DFT results

r²SCAN on r²SCAN+rVV10 geometries predicts that intact adsorbed Ti(OMe)4 on bare α-Al2O3(0001) (coverage 0.73 per nm²) has an adsorbate-induced vacuum level shift relative to the adsorbate-free surface of -0.78 eV. r²SCAN on r²SCAN+rVV10 geometries gives the adsorbed product of the step O-AlMe(OiPr)* + H2O → O-Al(OH)(OiPr)* + CH4 (earlier: AlMe2(OiPr) monomer binds at O-H and loses Me as CH4) on HfO2(-111) (monoclinic, hydroxylated, 2.3 terminal OH nm⁻² + 2.3 bridging OH nm⁻²) (coverage 0.76 per nm²) (remark: the product may have lower forms) an adsorbate-induced vacuum level shift relative to the adsorbate-free surface of -0.30 eV. r²SCAN on r²SCAN+rVV10 geometries gives reacted SiH2(NHtBu)2 (split into C8H19N2Si (on N and Si), H (on Si) and 2 × H (on N)) on bare (0001) face of beta-Si3N4 (coverage 0.67 per nm²) (remark: the surface is metastable, as it has a lower form; other products may be lower) an adsorbate-induced vacuum level shift relative to the adsorbate-free surface of -0.91 eV. r²SCAN on r²SCAN+rVV10 geometries predicts that reacted HBr (split into Br (on Al) and H (on F)) on F-covered AlN(0001) (3 F per 4 topmost Al) (coverage 1.00 per nm²) (remark: the slab has an unscreened polarization field; other products may be lower) has an adsorbate-induced vacuum level shift relative to the adsorbate-free surface of 0.39 eV. r²SCAN on r²SCAN+rVV10 geometries predicts that the adsorbed product of the step O-VOCl2* + H2O → O-VOCl(OH)* + HCl (earlier: VOCl3 binds at O-H and loses Cl as HCl) on (101)-oriented α-cristobalite SiO2 with a single-silanol surface concentration of 4.9 × 10¹⁴ cm⁻² (coverage 0.61 per nm²) (remark: the product may have lower forms) has an adsorbate-induced vacuum level shift relative to the adsorbate-free surface of 0.22 eV. r²SCAN on r²SCAN+rVV10 geometries predicts that the adsorbed product of the step O-H* + Si2Cl6 → O-Si(SiCl3)Cl2* + HCl (SiCl3 = trichlorosilyl) on ZnO(10-10) (wurtzite), hydroxylated, with 3.0 terminal OH/nm², 3.0 bridging OH/nm² and 3.0 H2O/nm² (coverage 0.75 per nm²) (remark: the product may have lower forms) has an adsorbate-induced vacuum level shift relative to the adsorbate-free surface of 0.48 eV. r²SCAN on r²SCAN+rVV10 geometries predicts that reacted BuPO3H2 (bonded to the surface, from which Cl came loose) on Cl/Si(100)-(2×1) (1 ML, one Cl per dimer atom) (coverage 0.42 per nm²) (remark: other products may be lower) has an adsorbate-induced vacuum level shift relative to the adsorbate-free surface of -0.59 eV. r²SCAN on r²SCAN+rVV10 geometries gives intact adsorbed Ti(NMe2)4 on bare Ge(100), with buckled dimers (p(2×2)) (coverage 0.78 per nm²) an adsorbate-induced vacuum level shift relative to the adsorbate-free surface of -1.49 eV. r²SCAN on r²SCAN+rVV10 geometries gives intact adsorbed EtOH on fluorinated anatase TiO2(101), with 5.2 terminal F and 5.2 bridging F per nm² (coverage 0.86 per nm²) an adsorbate-induced vacuum level shift relative to the adsorbate-free surface of -0.97 eV.